DFT results

- CuCl$_{2}$ (001) surface, reaction Cu(NMe3)* + 2 Cl* → Cu vacancy + CuCl2(NMe3)(g) at a top Cu atom (originally bonded to 4 Cl), surface unit cell of 1.67 nm²: RPBE//r²SCAN+rVV10 (remark: not checked against measurements; a lower magnetic state may exist; a state may be metastable; its electronic state is in doubt) desorption energy (E$_{des}$) of the etch product 0.07 eV
- an O vacancy with added N near the interface of amorphous Al2O3 on amorphous InGaZnO4, 0.7 Å into the amorphous InGaZnO4 from interface 2: DFT-r2SCAN (remark: one site in one model; one charge is only metastable; the glass itself may hold the carrier; includes a wider rearrangement of the stack; an unsure charge correction; the same calculation in HSE06 missed its lab check) +2/+1 CTL referenced to the VBM of amorphous InGaZnO$_{4}$ -0.27 eV
- SiGe (F-43m) with N on 6.25% of the Ge sites (1.5×10²¹ cm⁻³), ordered alloy, periodic array of neutral dopants, at the undoped r2SCAN lattice, site symmetry 3m, no spin-orbit coupling: DFT-r2SCAN (remark: not checked against measurements; another form is close in energy, and other methods may prefer it) change in VBM energy due to doping, with the host atom cores as reference -0.115 eV, unfolded spectral weight of the valence band maximum 75 %, VBM weight on N 3.1 %, energy of the minority-spin valence band edge relative to the majority-spin edge -0.029 eV, change in CBM energy due to doping, with the host atom cores as reference -0.079 eV, retained spectral weight at the conduction band minimum (CBM) 51 %
- α-cristobalite SiO$_{2}$(101) with 4.9 Q³ silanols/nm², Sn atom (in C4H14N3Sn; bonded to 3 N, and to O of the surface) of the adsorbed product of the step O-Sn(NMe2)3* + NH3 → O-Sn(NH2)(NMe2)2* + HNMe2 (earlier: Sn(NMe2)4 binds at O-H and loses NMe2 as HNMe2), at a coverage of 0.61/nm²: HSE06 ΔSCF on r²SCAN+rVV10 geometries (remark: its lab check passed, but had no case like this; its calibration, in a metal, may not carry over; the product may have lower forms) Sn 3d5/2 XPS binding energy referred to the vacuum level of the surface before adsorption and calibrated to a single measured peak 492.84 eV
- O interstitial in 5:1:3 (In:Ga:Zn) amorphous In-Ga-Zn oxide, site forming a peroxide in charge state 0, one O bonded to Zn (2.03 Å) and two In (2.18 and 2.65 Å), the other to two In (2.10 and 2.16 Å): DD-PBE0 (remark: a learned potential made the glass; not checked against measurements, and a related check on crystals missed; one site in one model) trap depth E$_{c}$ − E$_{t}$ (0/−2) 0.98 eV, trap level E$_{t}$ − E$_{v}$ (0/−2) 2.02 eV
- Li$_{4}$Ba$_{3}$Bi$_{4}$ (#71), structure optimized with r2SCAN, axes chosen so that c > b > a: DFT-PBEsol (remark: without dispersion, so weakly bound layers or chains may lie too far apart) average carrier speed at the Fermi level 4.43 ×10⁵ m/s
- (001)Si/SiO$_{2}$ structure (model no. 4), O atom (bonded to 2 Si at 1.61 to 1.63 Å with an angle of 139°; 6.5 Å into the amorphous SiO2 from the interface) in a stack: DFT-HSE06 (remark: one small model of the interface) IAO atomic charge of oxygen in the electronic ground state -0.93 e
- gas-phase dissociative ionization e⁻ + GaCl(NMe2)2 → GaCl(NMe2)⁺ + NMe2 + 2 e⁻: ωB97M-V//ωB97X-D3(BJ) (remark: not checked against measurements) thermodynamic energy threshold E$_{thr}$ at 0 K 10.31 eV
- H–V pair (neutral atoms, isolated), lowest unrestricted SCF solution located: scalar-relativistic ωB97M-V (remark: unlike r2SCAN's) net number of unpaired spins at a separation of 0.45 Å 2, net number of unpaired spins at a separation of 0.5 Å 2, net number of unpaired spins at a separation of 0.6 Å 2, net number of unpaired spins at a separation of 0.7 Å 2, net number of unpaired spins at a separation of 0.8 Å 2
- amorphous In-Ga-Zn oxide (In:Ga:Zn = 2:1:2), O atom (of a hydroxyl; neighbours Ga at 1.91 Å (which has 4 O), Zn at 2.08 Å (5 O), In at 2.57 Å (6 O); H at 0.997 Å; 1.0 Å from the defect) at interstitial H (charge +1; as a hydroxyl; nearest metals Ga at 2.3 Å, Ga at 2.5 Å, Zn at 2.7 Å, Ga at 3.3 Å and In at 3.3 Å): LAK with a full core hole on r²SCAN geometries (remark: such values missed their lab check; a learned potential made the glass; includes a lasting rearrangement of the glass) O K-edge absorption onset shift relative to the same atom without the defect 1.37 eV, defect-induced shift of the same atom's O K-edge absorption centroid 0.99 eV
- HfO$_{2}$/SiO$_{2}$ bilayer on (001)-oriented Si$_{0.75}$Ge$_{0.25}$ epitaxially strained to the Si lattice, Si atom (bonded to 4 Si at 2.36 to 2.37 Å; 7.3 Å into the Si0.75Ge0.25 from the Si0.75Ge0.25/SiO2 interface at the channel's lower face) in a stack: r²SCAN ΔSCF on HSE06 geometries (remark: atoms' shifts narrowly missed their lab check; one small model of the interface; the alloy is an ordered stand-in; the frozen core made Si's shifts 12% too large in test molecules) core-level shift (CLS) of Si 2p from its mean binding energy at interior sites of the Si$_{0.75}$Ge$_{0.25}$ 0.03 eV
- β-Si$_{3}$N$_{4}$ (#176), nearest-neighbor $\mathrm{H_{i}}$–$\mathrm{C_{Si}}$ pair, charge state -1, Cs symmetry: HSE06 at r²SCAN's lattice (remark: the defect has a further local mode, which wasn't calculated) carbon–hydrogen bond distance in the defect center 1.091 Å
- In-doped wurtzite GaN with In on 33.3% of cation sites, (0001)-oriented film at -2% biaxial strain, single Ga$_{32}$In$_{16}$N$_{48}$ special quasirandom structure, lowest unconstrained polarization-switching path found for 48 formula units: DFT-r2SCAN (remark: not checked against measurements) energy barrier for polarization reversal 110.2 meV per formula unit
- La-doped wurtzite AlN with La on 16.7% of cation sites, (0001) film, ε$_{xx}$ = ε$_{yy}$ = +3%, single SQS cell (Al$_{40}$La$_{8}$N$_{48}$): r²SCAN+rVV10 (remark: not checked against measurements) longitudinal sound velocity v$_{33}$^D 8.44 km/s
- a-In–Ga–Zn–O with cation ratio In:Ga:Zn = 1:1:2, Zn atom (bonded to 4 O; 2.77 Å from the defect) at interstitial H (charge +1; as a hydroxyl; nearest metals Ga at 2.4 Å, Zn at 2.5 Å, Zn at 2.6 Å, Zn at 2.8 Å and Ga at 2.9 Å): DFT-r2SCAN (remark: not checked against measurements; a learned potential made the glass; without the cell's charged background, about 0.2 eV higher per unit of positive charge; with the core hole its sign may differ) ΔE$_{B}$(Zn 1s, initial state) with respect to the pristine-film Zn average 0.00 eV, defect-induced initial-state shift in the Zn 1s binding energy of the same atom 0.03 eV
- gaseous ZnF(acac)⁺, doublet, cation of: (acetylacetonato)fluorozinc: ωB97X-D3(BJ) q$_{Hirshfeld}$(Zn) 0.72 e, q$_{Hirshfeld}$(F) -0.35 e, Hirshfeld partial charge on the acetylacetonate (acac) group 0.63 e, Hirshfeld spin population ρ$_{spin}$(Zn) 0.01, Hirshfeld spin population ρ$_{spin}$(F) 0.00, Hirshfeld spin population on the acetylacetonato ligand 0.99